Ta48Ge15Sb (space group P1); PBEsol; net magnetic moment: 0.00 μB per atom
Mg2WMoN4 (space group Pmmn); r2SCAN; net magnetic moment: 0.00 μB per atom
TcCu48Ge7 (space group Pmm2); r2SCAN; net magnetic moment: 0.00 μB per atom
CsPa3O2N4 (space group C2/m); r²SCAN+rVV10; net magnetic moment: 0.00 μB per atom
ordered In0.5Al0.5Sb (space group I-42d); HSE06+D3; net magnetic moment: 0.00 μB per atom
SrPtAl4 intermetallic (space group Pmma); r2SCAN; net magnetic moment: 0.00 μB per atom
Ti4RbO3N2 (space group R-3m); r²SCAN+rVV10; net magnetic moment: 0.00 μB per atom
gold iodide (AuI) (space group Cmcm); rev-vdW-DF2; net magnetic moment: 0.00 μB per atom
magnesium zinc nickel oxide (MgZnNiO3) (space group P3m1); HSE06 (remark: the magnetic order is undecided); net magnetic moment: 0.00 μB per atom
Ba2Pt2Al intermetallic (space group Immm); r2SCAN; net magnetic moment: 0.00 μB per atom
CaMg3S4 (space group Pmn21); HSE06; net magnetic moment: 0.00 μB per atom
mercury vanadium oxide (HgV2O6) (space group Pbca); r²SCAN+rVV10; net magnetic moment: 0.00 μB per atom
In26NaAs26I (space group R3m); HSEsol; net magnetic moment: 0.00 μB per atom
zinc aluminum tin nitride (ZnAl3SnN5) (space group I-4); r2SCAN; net magnetic moment: 0.00 μB per atom
CdLi2SiSe4 (space group Pmn21); r2SCAN; net magnetic moment: 0.00 μB per atom
calcium titanium vanadium oxide (Ca2TiVO6) (space group P21/c); HSE06 (remark: the magnetic order is undecided); net magnetic moment: 0.10 μB per atom
tantalum telluride (Ta3Te2) (space group P4/nmm); r²SCAN+rVV10; net magnetic moment: 0.00 μB per atom
Rb2CaCdF6 (space group P4/nbm); r2SCAN; net magnetic moment: 0.00 μB per atom
MgAg2GeS4 (space group I-4); r2SCAN; net magnetic moment: 0.00 μB per atom
nickel iron rhodium oxide (Ni2Fe3RhO8) (space group C2/m); r²SCAN+U; net magnetic moment: 0.07 μB per atom
potassium arsenide (K5As4) (space group C2/m); r²SCAN+rVV10; net magnetic moment: 0.00 μB per atom
Ba5NiBi2 intermetallic (space group Pnnm); r²SCAN+rVV10; net magnetic moment: 0.00 μB per atom
BaAc9ON8H (space group P4/m); r2SCAN; net magnetic moment: 0.00 μB per atom
potassium scandium selenide (KScSe2) (space group R-3m); HSE06; net magnetic moment: 0.00 μB per atom